Computed values

compound  case  method  remark  result
Ta substituting for Co at the coincidence interface of Si-terminated CoSi2(111) with N-terminated WC-type TaN(0001)  substituting for Co 0.7 Å from the interface plane, one solute atom per 0.86 nm², matched at 7:12 surface cells, rotated by 10.9°, TaN strained by -2.2% and -2.2%  DFT (r2SCAN)  not checked against measurements; an idealized interface, with no sites tried inside the TaN; may depend strongly on the coverage; a lower structure may exist; the clean interface may be only metastable; the solute relaxes over 1 Å off that site  segregation energy from its most stable form, off the lattice sites beside an empty Co site, in bulk CoSi2 (negative if bound) -3.31 eV
Mo substituting for Co at the coincidence interface of Si-terminated CoSi2(111) with two sheets of graphene  one solute atom per 1.10 nm², matched at 3:7 surface cells, rotated by 10.9°, graphene strained by 0.1% and 0.1%  RPBE+D4  not checked against measurements; an idealized interface, with no sites tried inside the graphene; a lower, rearranged form isn't counted  segregation energy from its most stable form, off the lattice sites beside an empty Co site, in bulk CoSi2 (negative if bound) (most stable site) -1.12 eV
Ti substituting for Co at the Σ3 (112)[1-10] symmetric tilt grain boundary in fluorite CoSi2  substituting for Co 1.1 Å from the boundary plane, one solute atom per 1.04 nm²  DFT (r2SCAN)  not checked against measurements  segregation energy from its most stable form, off the lattice sites beside an empty Co site, in bulk CoSi2 (negative if bound) -0.50 eV